Simulation summary

Nb4MnRu (No. 38) | r2SCAN-L (remark: doubtful: it includes the strain energy of another functional's geometry) | energy relative to the Pmmn ordering 1.511 meV per atom
La2AsSe (No. 69) | DFT-LDA (remark: doubtful: it includes the strain energy of another functional's geometry) | energy relative to the Pmmn ordering -1.972 meV per atom
NbMoSe4 (Amm2) | rev-vdW-DF2 (remark: doubtful: it includes the strain energy of another functional's geometry) | energy relative to the Pmmn ordering 2.789 meV per atom
TeSeO4 (No. 25) | HSE06+D3(BJ) (remark: doubtful: it includes the strain energy of another functional's geometry) | energy relative to the Pmmn ordering 8.608 meV per atom
ordered Rb0.5K0.5C (No. 25) | PET-OMAD-S (machine-learned potential) | energy relative to the Pmmn ordering 29.05 meV per atom
Sc2GeSe (No. 15) | SevenNet-l3i5 (machine-learned potential) | energy relative to the Pmmn ordering -15.88 meV per atom
Mg2SSe (Fmmm) | rSCAN (remark: doubtful: it includes the strain energy of another functional's geometry) | energy relative to the Pmmn ordering 0.141 meV per atom